Simulation summary

At the DFT-r2SCAN level, the (010) surface plane of monoclinic Sc₄BBr₃Cl₂ [C2/m] (5.4 Å film) shows a WF of 2.69 eV.

According to DFT-HSE06, the (100) surface plane of tetragonal CuTlF₃ [I4/mcm] (8.9 Å film) has a WF of 6.35 eV.

According to rev-vdW-DF2, the (101̄0) surface plane of hexagonal Cu₂V [P6/mmm] (14.3 Å film) has a WF of 5.36 eV.

At the DFT-PBEsol level, the (0001) surface plane of hexagonal Sn₂V [P6₂22] (9.7 Å film) (remark: doubtful) shows a WF of 4.20 eV.

At the HSE12+SOC level, the (110) surface plane of tetragonal TaTi₂Ge [P4/mmm] (4.7 Å film) shows a WF of 4.63 eV.

At the r2SCAN+SOC level, the (001) surface plane of monoclinic AgAu₅Pd₆ [P2/m] (20.6 Å film) shows a WF of 5.28 eV.

According to DFT-PBEsol, the (101) surface of Sc5Si3 [I4/mcm] (9.5 Å film) has a WF of 3.43 eV.

According to DFT (LDA), the (010) surface of PdAu4Al [Amm2] (6.0 Å film) (remark: doubtful) has a WF of 4.98 eV.

At the DFT-PBEsol level, the (010) surface plane of orthorhombic FeN₂ [Pnnm] (6.8 Å film) shows a WF of 4.18 eV.

According to DFT-r2SCAN, the (101̄0) surface plane of hexagonal Zn₄Sc₃Si₂ [P6̄2m] (11.1 Å film) has a WF of 3.37 eV.

At the DFT-PBEsol level, the (110) surface plane of tetragonal ordered Mg₀.₇₅Zn₀.₂₅Au [P4/mmm] (11.5 Å film) shows a WF of 4.31 eV.

According to DFT-PBEsol, the (112̄0) surface plane of rhombohedral NiTi₃S₆ [R3̄] (11.5 Å film) has a WF of 5.49 eV.